| Compound | Symmetry | Case | Functional | Remark | Result |
|---|---|---|---|---|---|
| ZrHf₂S₃Se₃ | P31m, trigonal | two-dimensional crystal, 1L | rev-vdW-DF2 | - | hole mass (harmonic mean over directions) 0.207 m_e |
| (110) ZnPt₄Fe surface | P4/mmm, tetragonal | 3.9 Å thick | r²SCAN | - | density of states within about 0.2 eV of the Fermi level 0.792 states/eV per atom; spin polarisation near the Fermi level -23.83 %; largest spin moment on one atom 3.361 μB |
| Ba2AgGa4Ge3 | P-4m2 | neutral Ga interstitial, 30-atom cell, from the pure elements | HSE06 | doubtful: it includes the strain energy of another functional's geometry | formation energy 1.4 eV |
| (112̄0) BiRbF₆ surface | R3̄, rhombohedral | 7.8 Å thick | r²SCAN+SOC | - | ionization energy 10.3 eV |
| NbMoNi2Al4 | P-4m2 | neutral Mo-on-Al antisite (next to 4 Al, 2 Mo, 2 Nb and 4 Ni), 32-atom cell, from the pure elements | BEEF-vdW | doubtful: it includes the strain energy of another functional's geometry | formation energy 0.8 eV |
| (100) AgLi₂NaI₄ surface | I4̄2m, tetragonal | 13.2 Å thick | GGA-PBEsol | - | electron affinity 3.4 eV |
| (100) In₇Pd₂Sc surface | I4/mmm, tetragonal | 9.0 Å thick | LDA | - | computed band gap 0.0 eV |
| (010) Ni₂Ta₂GeSi surface | Pmc2₁, orthorhombic | 14.1 Å thick | r²SCAN | - | mean distance to the nearest neighbour 2.410 Å; distance between the film's outermost nuclei 12.98 Å; shortest distance between two atoms 2.285 Å |
| Pt₃S₂Se₂Te₂ | P3m1, trigonal | P-for-S substitution (site 2 of 2), 1 out of 8 | rVV10 | - | substitution energy 0.2 eV |
| La4AgZn2Al | R-3m | (10-10) surface, 6.1 Å film | HSE06 | - | work function 3.0 eV |
| HfTi2Ni2Si3 | Pm | - | WC | - | density of states within about 0.4 eV of the Fermi level 0.829 states/eV per atom |
| Li2NiO6I | R3 | Cu substituting for Ni, 1 in 4 | r²SCAN | - | density of states within about 0.4 eV of the Fermi level 0.191 states/eV per atom; spin polarisation near the Fermi level 55.53 %; net spin moment of the cell 5 μB; largest spin moment on one atom 0.998 μB |
| MnRbCl₂Br | I4/mcm, tetragonal | neutral antisite Br on the Mn sublattice, cell size N_atoms = 40 | r²SCAN+rVV10 | - | net spin moment of the cell 2 μB; largest spin moment on one atom 4.539 μB |
| Sn3P2Se6 | P-3 | - | r²SCAN | - | volume 28 Å³/atom |
| CdHg4STe4 | Imm2 | (100) surface, 9.0 Å film | HSE06 | - | ionization energy 5.6 eV |
| SnGeSi₄N₈ | I4̄, tetragonal | - | r²SCAN | - | computed widest gap near the Fermi level 3.158 eV; computed gap between filled and empty levels 3.158 eV |